{"compound": "gas-phase reaction Ge(NEtMe)4 → Ge(NHMe)(NEtMe)3 + C2H4", "method": "ωB97M-V//PBE0-D3(BJ)", "remark": "not checked against measurements", "activation enthalpy at 298 K (one step) [kJ/mol]": 274.5, "Gibbs energy of activation at 298 K and 1 bar (one step) [kJ/mol]": 271, "Gibbs energy of activation at 500 K and 1 bar (one step) [kJ/mol]": 269, "Gibbs energy of activation at 700 K and 1 bar (one step) [kJ/mol]": 267}
{"compound": "gas-phase reaction SiH2Br2 → SiHBr + HBr", "method": "ωB97M-V", "remark": "this method missed its lab check on main-group barriers", "activation enthalpy at 298 K (one step) [kJ/mol]": 270.9, "activation entropy at 298 K and 1 bar (one step) [J/(mol K)]": 19}
{"compound": "gas-phase oxidative addition of H2 to RhCl(CO) to form RhH2Cl(CO)", "method": "PBE0-D3(BJ)//ωB97X-D3(BJ)", "remark": "the same calculation in ωB97M-V missed its lab check on activation energies", "activation enthalpy at 298 K (from separated reactants, triplet path) [kJ/mol]": 107.0}
{"compound": "gas-phase reaction Zr(vinyl)(OMe)3 → ZrH(OMe)3 + C2H2", "method": "PBE0-D3(BJ)", "remark": "not checked against measurements", "activation enthalpy at 298 K (one step) [kJ/mol]": 198.6, "activation entropy at 298 K and 1 bar (one step) [J/(mol K)]": -4}
{"compound": "oxidative addition reaction Rh(Me-amd)(CO)(g) + H2O(g) → RhH(Me-amd)(OH)(CO)(g)", "system": "Me-amd: N,N'-dimethylacetamidinate", "method": "PBE0-D3(BJ)//ωB97X-D3(BJ)", "remark": "the same calculation in ωB97M-V missed its lab check on activation energies", "activation enthalpy at 298 K (from separated reactants, singlet path) [kJ/mol]": 13.2}
{"compound": "gas-phase reaction Co(MeCp)(C2H4)2 + NH3 → Co(NH2)(C2H4)2 + MeCpH", "method": "ωB97M-V//PBE0-D3(BJ)", "remark": "not checked against measurements; spin-contaminated; the products need a change of spin; the barrier from the reactants' complex may be much higher", "activation enthalpy at 298 K (one step, from separated reactants) [kJ/mol]": 186.3, "Gibbs energy of activation at 298 K and 1 bar (one step, from separated reactants) [kJ/mol]": 223, "Gibbs energy of activation at 500 K and 1 bar (one step, from separated reactants) [kJ/mol]": 249, "Gibbs energy of activation at 700 K and 1 bar (one step, from separated reactants) [kJ/mol]": 274}
{"compound": "gas-phase reaction Te(OtBu)2 → Te(OH)(OtBu) + Me2C=CH2", "method": "PBE0-D3(BJ)", "remark": "not checked against measurements", "activation enthalpy at 298 K (one step) [kJ/mol]": 208.0, "activation entropy at 298 K and 1 bar (one step) [J/(mol K)]": 21}
{"compound": "the gas-phase reaction HN(CH3)2 + Si(OCH3)(OSiH3)3 → Si(OH)(OSiH3)3 + N(CH3)3", "system": "second reactant: a molecular model of a methoxy group; surface modeled: silica", "method": "PW6B95-D3(BJ)//ωB97X-D3(BJ)", "remark": "not checked against measurements", "activation enthalpy at 298 K (from separated reactants, singlet path) [kJ/mol]": 249.3}
{"compound": "gas-phase reaction SiH3OCH(CH2N(CH3)2)(CH3) → CH3N(CH3)CH2C(CH3)O + SiH4", "method": "optB88-vdW//PBE0-D3(BJ)", "remark": "the same calculation in ωB97M-V missed its lab check on main-group barriers", "activation enthalpy at 298 K (one step) [kJ/mol]": 229.5}
{"compound": "gas-phase reaction SiMe(NMe2)3 + HF → SiF(NMe2)3 + CH4", "method": "CCSD(T)//PBE0-D3(BJ)", "remark": "not checked against measurements; the barrier from the reactants' complex may be much higher", "activation enthalpy at 298 K (one step, from separated reactants) [kJ/mol]": 156.4}
{"compound": "gas-phase reaction Sn(OiPr)4 + H2O → Sn(OH)(OiPr)3 + iPrOH", "method": "r2SCAN-D4//PBE0-D3(BJ)", "remark": "not checked against measurements; the saddle lies below the separated products; the reactants first form a complex; the barrier from the reactants' complex may be much higher", "activation enthalpy at 298 K (one step, from separated reactants) [kJ/mol]": -21.7}
{"compound": "gas-phase reaction WOCl4 + H2 → W(O)HCl3 + HCl", "method": "PBE0-D3(BJ)", "remark": "not checked against measurements", "activation enthalpy at 298 K (one step, from separated reactants) [kJ/mol]": 143.3, "activation entropy at 298 K and 1 bar (one step, from separated reactants) [J/(mol K)]": -107}
{"compound": "the gas-phase reaction Si(NEt2)4 + NH3 → Si(NH2)(NEt2)3 + HNEt2", "method": "r2SCAN-D4//PBE0-D3(BJ)", "remark": "not checked against measurements; the barrier from the reactants' complex may be much higher", "activation enthalpy at 298 K (one step, from separated reactants) [kJ/mol]": 171.0}
{"compound": "gas-phase reaction Ru(hfac)2(CO)2 + H2 → RuH(hfac)(CO)2 + Hhfac", "system": "hfac: hexafluoroacetylacetonato", "method": "ωB97M(2)//ωB97M-V", "remark": "not checked against measurements; the saddle lies below the separated products; oxidative addition wasn't searched", "activation enthalpy at 298 K (one step, from separated reactants) [kJ/mol]": 77.5}
{"compound": "gas-phase reaction AlH2(OEt) → AlH + EtOH", "method": "ωB97M(2)//PBE0-D3(BJ)", "remark": "not checked against measurements", "activation enthalpy at 298 K (one step) [kJ/mol]": 300.1}
{"compound": "gas-phase protolysis Mo(CH2CHCH2)Cp(CO)2 + N2H4 → Mo(CH2CHCH2)(NH2NH)(CO)2 + CpH", "method": "PW6B95-D3(BJ)//ωB97X-D3(BJ)", "remark": "the same calculation in ωB97M-V missed its lab check on activation energies; the saddle lies below the separated products", "activation enthalpy at 298 K (from separated reactants, singlet path) [kJ/mol]": 141.2}
{"compound": "gas-phase reaction Pb(OiPr)4 → PbH(OiPr)3 + Me2CO", "method": "r2SCAN-D4//PBE0-D3(BJ)", "remark": "not checked against measurements", "activation enthalpy at 298 K (one step) [kJ/mol]": 155.2}
{"compound": "gas-phase reaction BH2OH → BHO + H2", "method": "RPBE//PBE0-D3(BJ)", "remark": "the same calculation in ωB97M-V missed its lab check on main-group barriers", "activation enthalpy at 298 K (one step) [kJ/mol]": 202.7}
{"compound": "gas-phase reaction VCl4 + NH3 → VCl3(NH2) + HCl", "method": "CCSD(T)//PBE0-D3(BJ)", "remark": "not checked against measurements; the barrier from the reactants' complex may be much higher", "activation enthalpy at 298 K (one step, from separated reactants) [kJ/mol]": 70.4}
{"compound": "the gas-phase reaction Ba(OtBu)2 → Ba(OH)(OtBu) + Me2C=CH2", "method": "r2SCAN-D4//PBE0-D3(BJ)", "remark": "not checked against measurements", "activation enthalpy at 298 K (one step) [kJ/mol]": 247.8}
{"compound": "gas-phase reaction Ge(OEt)2 → GeH(OEt) + MeCHO", "method": "CCSD(T)//ωB97M-V", "remark": "not checked against measurements; the saddle lies below the separated products", "activation enthalpy at 298 K (one step) [kJ/mol]": 149.6}
{"compound": "abstraction ScBr3(g) + H(g) → ScBr2(g) + HBr(g)", "method": "r2SCAN-D4//ωB97X-D3(BJ)", "remark": "the same calculation in ωB97M-V missed its lab check on activation energies; the saddle lies below the separated products", "activation enthalpy at 298 K (from separated reactants, doublet path) [kJ/mol]": 10.0}
{"compound": "gas-phase reaction GaH2(NHMe) → GaH + MeNH2", "method": "ωB97M-V//PBE0-D3(BJ)", "remark": "not checked against measurements", "activation enthalpy at 298 K (one step) [kJ/mol]": 260.9, "Gibbs energy of activation at 298 K and 1 bar (one step) [kJ/mol]": 260, "Gibbs energy of activation at 500 K and 1 bar (one step) [kJ/mol]": 260, "Gibbs energy of activation at 700 K and 1 bar (one step) [kJ/mol]": 260}
{"compound": "reaction BCl3(g) + SiHCl3(g) → BCl2SiCl3(g) + HCl(g)", "method": "PW6B95-D3(BJ)//ωB97X-D3(BJ)", "remark": "not checked against measurements", "activation enthalpy at 298 K (from separated reactants, singlet path) [kJ/mol]": 184.9}
{"compound": "gas-phase reaction Se(NMe2)2 → SeH(NMe2) + MeN=CH2", "method": "ωB97M(2)//PBE0-D3(BJ)", "remark": "not checked against measurements", "activation enthalpy at 298 K (one step) [kJ/mol]": 205.7}
{"compound": "gas-phase reaction CoCp(CO) + Si(OH)(CH3)(OSiH3)2 → CoH(OSi(CH3)(OSiH3)2)Cp(CO)", "system": "second reactant: a molecular model of a silanol beside a methyl; surface modeled: a low-k organosilicate", "method": "ωB97M-V//ωB97X-D3(BJ)", "remark": "not checked against measurements", "activation enthalpy at 298 K (from separated reactants, singlet path) [kJ/mol]": 81.4}
{"compound": "gas-phase reaction SiMe3(OEt) + H2O → SiMe3(OH) + EtOH", "method": "ωB97M(2)//PBE0-D3(BJ)", "remark": "not checked against measurements; the barrier from the reactants' complex may be much higher", "activation enthalpy at 298 K (one step, from separated reactants) [kJ/mol]": 124.5}
{"compound": "gas-phase abstraction Ni(EtCp)2 + OH → Ni(cyclo[C(CHCH3)CHCHCHCH])(EtCp) + H2O", "method": "PBE0-D3(BJ)//ωB97X-D3(BJ)", "remark": "the same calculation in ωB97M-V missed its lab check on activation energies", "activation enthalpy at 298 K (from separated reactants, doublet path) [kJ/mol]": -34.3}
{"compound": "gas-phase reaction AsH2(NHtBu) → AsH2(NH2) + Me2C=CH2", "method": "r2SCAN-D4//PBE0-D3(BJ)", "remark": "not checked against measurements", "activation enthalpy at 298 K (one step) [kJ/mol]": 253.0}
{"compound": "gas-phase abstraction Ru(Me-amd)2(CO)2 + H → Ru(CH3NC(CH2)NCH3)(Me-amd)(CO)2 + H2", "system": "Me-amd: N,N'-dimethylacetamidinate", "method": "r2SCAN-D4//ωB97X-D3(BJ)", "remark": "the same calculation in ωB97M-V missed its lab check on activation energies", "activation enthalpy at 298 K (from separated reactants, doublet path) [kJ/mol]": -2.6}
{"compound": "vapor-phase SiF2 insertion into a bond of SiHCl3 producing SiHCl2SiClF2", "method": "PBE0-D3(BJ)//ωB97X-D3(BJ)", "remark": "the same calculation in ωB97M-V missed its lab check on activation energies", "activation enthalpy at 298 K (from separated reactants, singlet path) [kJ/mol]": 44.5}
{"compound": "gas-phase oxidative addition of CH4 to PtCl2(CO)2 to form PtH(CH3)Cl2(CO)2", "method": "ωB97M-V//ωB97X-D3(BJ)", "remark": "this method missed its lab check on activation energies", "activation enthalpy at 298 K (from separated reactants, singlet path) [kJ/mol]": 213.9}